Calculated properties

With GGA-PBE, we obtain for a (001) slab of monoclinic MnFe2CoNi2 (P2/m) (film thickness 12.2 Å) a work function Φ of 4.77 eV.

Calculations on a (100) slab of tetragonal HfCoNiSi2 (I-4m2) (film thickness 3.7 Å) with GGA-PBEsol yield a work function Φ of 4.49 eV.

With GGA-PBEsol, we obtain for a (100) slab of monoclinic Ta2WMo2 (C2/m) (film thickness 13.1 Å) a work function Φ of 3.68 eV.

Calculations on a (010) slab of orthorhombic CaPtGa (Pnma) (film thickness 6.6 Å) with r²SCAN+SOC yield a work function Φ of 3.33 eV.

With GGA-PBE, we obtain for a (100) slab of orthorhombic TiNbO4 (Cmmm) (film thickness 9.9 Å) a work function Φ of 4.92 eV.

With GGA-PBE, we obtain for the (001) surface of FeGa3 (P42/mnm) (6.6 Å film) (remark: doubtful) a work function Φ of 4.29 eV.

Calculations on the (11-20) surface of ScTaC2 (R-3m) (9.5 Å film) with GGA-PBEsol yield a work function Φ of 3.70 eV.

With HSE03, we obtain for a nanosheet of ZrTiTe2Se2 (remark: doubtful: the step to a band edge, which was taken from another method's bands, may not hold here) a work function Φ of 4.95 eV.

With GGA-PBEsol, we obtain for a (010) slab of orthorhombic CGeSi4 (Imm2) (film thickness 7.2 Å) a work function Φ of 4.86 eV.

Calculations on a sheet of WPI (P63mc) (1 layer) with r²SCAN+rVV10 yield a work function Φ of 3.04 eV.

With GGA-PBEsol, we obtain for a (100) slab of löllingite (iron diarsenide) (film thickness 7.9 Å) (remark: doubtful) a work function Φ of 4.76 eV.

With GGA-PBE, we obtain for a (010) slab of orthorhombic YbBiSb (Amm2) (film thickness 6.9 Å) a work function Φ of 3.82 eV.

With GGA-PBE, we obtain for a (001) slab of tetragonal indium metal (I4/mmm) (film thickness 6.9 Å) a work function Φ of 4.06 eV. Measurements on In (tetragonal, I4/mmm) find a work function of 4.12 eV.

With PW91, we obtain for the (10-11) surface of Ba2N (R-3m) (16.8 Å film) a work function Φ of 2.07 eV.

Calculations on a (100) slab of monoclinic WTi5C6 (C2/m) (film thickness 19.2 Å) with r2SCAN meta-GGA yield a work function Φ of 4.05 eV.

With DFT-LDA, we obtain for the (100) surface of Ti2SiGe (Pmn21) (3.7 Å film) a work function Φ of 4.54 eV.

Calculations on a (11-20) slab of WC-type tantalum mononitride (film thickness 13.2 Å) with r2SCAN meta-GGA yield a work function Φ of 4.59 eV. Experiment gives TaN (phase not stated) a work function of 4.3 eV (film, approximate, gate metal).

Calculations on a (001) slab of monoclinic Ni2GeSi (P21) (film thickness 4.6 Å) with r²SCAN+rVV10 yield a work function Φ of 4.70 eV.

With PBE+D3(BJ), we obtain for a (110) slab of orthorhombic copper diselenide (film thickness 7.9 Å) a work function Φ of 5.08 eV.

Calculations on the (010) surface of Zr3TiN2 (Amm2) (11.5 Å film) with GGA-PBE yield a work function Φ of 3.35 eV.

Calculations on a (11-20) slab of trigonal Au3AgIn (P3m1) (film thickness 4.6 Å) with GGA-PBEsol yield a work function Φ of 4.81 eV.

Calculations on the (110) surface of W3Mo4 (C2/m) (4.3 Å film) with r2SCAN meta-GGA yield a work function Φ of 4.43 eV.

With GGA-PBEsol, we obtain for a neutral Sb monovacancy (site 1 of 2) in a sheet of GeSb2STe3 (28 atoms/cell) (remark: doubtful) a work function Φ of 5.04 eV.

With GGA-PBE, we obtain for a (010) slab of orthorhombic TaNb2CN2 (Immm) (film thickness 4.4 Å) a work function Φ of 3.24 eV.

With GGA-PBEsol, we obtain for a (001) slab of orthorhombic ZrPtSi (Pnma) (film thickness 11.3 Å) a work function Φ of 3.95 eV.

Calculations on the (10-10) surface of HfN (P63/mmc) (8.1 Å film) with GGA-PBE yield a work function Φ of 3.79 eV. Experiment gives HfN (Fm-3m) a work function of 3.7 eV.

With SCAN, we obtain for the (10-10) surface of HfTi2N3 (P-3m1) (7.9 Å film) a work function Φ of 4.14 eV.

With GGA-PBEsol, we obtain for the (11-20) surface of FeMnSSe (R3m) (5.2 Å film) a work function Φ of 4.41 eV.

Calculations on a (10-10) slab of breithauptite (nickel monoantimonide) (film thickness 13.6 Å) with GGA-PBEsol yield a work function Φ of 4.60 eV.

Calculations on the (11-20) surface of B82-Zr2Al (P63/mmc) (4.9 Å film) with GGA-PBEsol yield a work function Φ of 3.91 eV.

With GGA-PBE, we obtain for a (001) slab of FeB-type titanium monosilicide (Pnma) (film thickness 7.4 Å) a work function Φ of 4.07 eV.

With GGA-PBE, we obtain for a (100) slab of monoclinic Hf5TiC6 (C2/m) (film thickness 9.7 Å) a work function Φ of 2.97 eV.